Formula  Case  Method  Remark  Result
clean (0001) facet of Ru  tetrakis(tert-butoxo)hafnium adsorbed on a full inhibitor layer of ethanol (bound by EtOH → C2H5O* + ½ H2; 5.7 per nm²), less one molecule per cell,, supercell area 1.57 nm², p_gas = 10 Pa  transition-state theory on optB88-vdW//r2SCAN+rVV10  not checked against measurements; with estimated vibrations  log₁₀ of the equilibrium fractional surface coverage of the undissociated molecule at 250 °C, reactions excluded -6.6
SiO2 on Si(001) (model 2)  O atom (bonded to 2 Si at 1.66 to 1.69 Å with an angle of 137°; 1.7 Å from the defect's centre; 1.3 Å into the Si from the interface) at a Si dangling bond (backed by two O and one Si) (charge +1; at the interface) in a stack  r2SCAN ΔSCF on HSE06 geometries  atoms' shifts narrowly missed their lab check; one small model of the interface; the defect has rebonded away from its first site; includes this model's interface dipole  ΔE_B(O 1s) referenced to the average line position inside the a-SiO2 layer without the defect -0.92 eV
Ge:In (Fd-3m, 3.12 at.% substitutional, N_In = 1.4×10²¹ cm⁻³)  neutral dopants in a periodic supercell, undoped r2SCAN lattice parameters, without SOC, CBM taken at L  TASK on r2SCAN geometries  not checked against measurements  dopant scattering strength for holes 0.40 eV from the band edge at scattering vector 0.78 Å⁻¹, as rms matrix element times cell volume 130 eV Å³
α-cristobalite SiO2(101) with surface densities of 2.4 × 10^14 cm⁻² OSiMe3 and 2.4 × 10^14 cm⁻² OH  etch step (*O)Si(CH3)3 + H2O(g) → (*O)Si(CH3)2(OH) + CH4(g) (H2O replacing CH3), 1.63 nm^2 surface supercell  ωB97M-V//r2SCAN+rVV10 with a CCSD(T) cluster correction  not checked against measurements; includes a rearrangement after desorption  energy to desorb the gaseous product -0.03 eV